Computed values

Compound & Symmetry & Theory & Remark & Result & measured \\
\hline
RhVO$_{4}$ & I4$_{1}$md & Meep, on r²SCAN with the gap of HSE06 & - & wire-grid extinction ratio at 248 nm 39.2 dB; wire-grid transmittance at 248 nm 43 % & - \\
Mg2Cd2Te3Se & C2 & HSE06 hybrid DFT & - & theoretical least direct gap 2.32 eV & - \\
spinel Zr$_{3}$N$_{4}$ & - & HSE06 hybrid DFT & - & theoretical least direct gap 1.76 eV; density 5.81 g/cm³; energy above competing phases 43 meV/atom & Zr3N4 (cubic (c-Zr3N4), I-43d): band gap 1.6 eV, density 7.15 g/cm³ \\
Gd$_{2}$Be$_{3}$W$_{2}$O$_{12}$ & I4$_{1}$/acd & r²SCAN, with HSE06's ε∞ & - & highest vibration at Γ, with the longitudinal shift 904 cm⁻¹; width of negative permittivity between 770 and 1250 cm⁻¹ 82 cm⁻¹ & - \\
Cs$_{4}$TeI$_{2}$ & Cmmm & r²SCAN+rVV10 & - & volume 66.6 Å³ per atom & - \\
Be$_{2}$B$_{2}$O$_{5}$ & Imm2 & HSEsol & - & volume 6.9 Å³ per atom & - \\
BN & P$\bar{6}$m2 & an optimally tuned hybrid (PBE-based) & - & theoretical excess of the least direct gap over the band gap, by the optimally tuned hybrid 0.26 eV; tuned share of exact exchange at short range 31.5 %; spread of the Wannier function that it's tuned on 1.31 Å² & - \\
NiPdO$_{3}$ & R3c & r²SCAN+DMFT at 600 K with no U on the anions & as a metal, which may be false & reflectance at 633 nm by DMFT 37 % & - \\